Simulation summary

Crystal  Space group  System  Functional  Remark  Result
Hf₂TlB₃  P6̄m2  -  r²SCAN  -  density 12.35 g/cm³; energy above competing phases 42 meV/atom; cohesive energy 6.33 eV/atom; states at Fermi level 0.32 per eV per atom
Cu2CdZrO4  P2/c  -  r²SCAN  -  magnetic moment 0.00 μB per atom
MgTiO₂  P6̄m2  (0001) surface plane  r²SCAN  -  work function 4.20 eV
CaTiGe  P4/nmm  -  r²SCAN  -  calculated band gap 0.00 eV
Mg3In6Te8  P-3m1  -  r2SCAN+rVV10  -  density 5.87 g/cm³; energy above competing phases 70 meV/atom; cohesive energy 2.98 eV/atom; states at Fermi level 0.26 per eV per atom
KSc₃Zr₂S₆  P3̄m1  (011̄2) surface plane  r²SCAN  -  work function 3.52 eV
GdMgZn₂N₁₆H₃₂Cl₈  P2/m  -  r2SCAN+rVV10  -  shear modulus 12 GPa; Young's modulus 32 GPa
Ba₂Al₉  Cmcm  -  r²SCAN  -  calculated band gap 0.00 eV
InGeI₃  R3̄  -  r2SCAN+rVV10  -  formation energy -0.33 eV per atom
Ba2LaBiO6  P21/c  -  r²SCAN  -  density 7.00 g/cm³; energy above competing phases -66 meV/atom; cohesive energy 5.32 eV/atom
Cu₆Ge  R3̄m  -  RPBE  relaxed again to a volume 8% larger than its try's  adsorption energy of H by RPBE -0.10 eV
Li2TeCl6  P-31m  -  HSE  -  calculated band gap 3.42 eV
Tc₃GeAs₆  R3̄m  -  r2SCAN+rVV10  -  shear modulus 113 GPa; Young's modulus 277 GPa
NbMo₂O₆  P4₂/mnm  -  HSE  -  calculated least direct gap 0.88 eV
LiCa₇Fe₈Te₈O₄₈  P1  -  r2SCAN+U, under hydrostatic pressure  -  bulk modulus under hydrostatic pressure 86 GPa
Ca₁₅HgO₁₆  Im3̄m  -  r²SCAN  -  magnetic moment 0.00 μB per atom